Simulation summary

We ran r2SCAN+SOC on a neutral missing Cu atom (VCu) (site 2 of 2) in ordered Cu₃In₀.₅Ga₀.₅ in P6̄m2, #187 (24-atom cell, from the pure elements) (remark: doubtful: it includes the strain energy of another functional's geometry) and found that its formation energy is 0.60 eV. When neutral Ta on the Pt site (TaPt) in intermetallic TaFePt₂ in I4/mmm, #139 (36-atom cell, from the pure elements) is calculated with PET-OMat-S (machine-learned potential), the formation energy is 1.50 eV.